First-principles data

[r2SCAN+rVV10 on rev-vdW-DF2 geometries] OH-terminated 4H-SiC(0001), one OH per outermost Si atom, ordered monolayer of the silanetriol C12H25F3O3Si (O-H* + R-Si(OH)3 → O-Si(OH)2R* + H2O, R = 12,12,12-trifluorododecyl) (remark: not checked against measurements; on the hexagonally stacked one of this polytype's two terraces; the silanes aren't cross-linked; a small difference, which magnifies errors): reaction energy per additional molecule as coverage goes from 3.49 to 4.07 nm⁻² (negative if favourable) = -1.5 eV, reaction energy per additional molecule as coverage goes from 4.07 to 4.88 nm⁻² (negative if favourable) = 2.9 eV
[rev-vdW-DF2] clean (110) facet of RuAl, ordered monolayer of the phosphonic acid C10H6F17O3P (R-PO(OH)2 → RPO3H* + ½ H2, R = 1H,1H,2H,2H-perfluorodecyl) (remark: not checked against measurements; r2SCAN+rVV10's magnetism here may be an artefact; a small difference, which magnifies errors): reaction energy per additional molecule as coverage goes from 2.28 to 2.66 nm⁻² (negative if favourable) = -2.4 eV, reaction energy per additional molecule as coverage goes from 2.66 to 3.19 nm⁻² (negative if favourable) = -3.4 eV
[r2SCAN+rVV10 on rev-vdW-DF2 geometries] Ir(111) (clean surface), ordered monolayer of the amine C12H27N (R-NH2 → RNH2*, R = dodecyl) (remark: not checked against measurements; a thicker slab probably binds a little more strongly; a small difference, which magnifies errors): reaction energy per additional molecule as coverage goes from 3.93 to 4.49 nm⁻² (negative if favourable) = -1.0 eV, reaction energy per additional molecule as coverage goes from 4.49 to 5.24 nm⁻² (negative if favourable) = -1.1 eV
[r2SCAN+rVV10 on rev-vdW-DF2 geometries] Ru(0001) (clean surface), ordered monolayer of the amine C6H7N (R-NH2 → RNH2*, R = phenyl) (remark: not checked against measurements; a small difference, which magnifies errors; at one density or more, not every molecule is bonded to the surface): reaction energy per additional molecule as coverage goes from 3.97 to 4.54 nm⁻² (negative if favourable) = -0.2 eV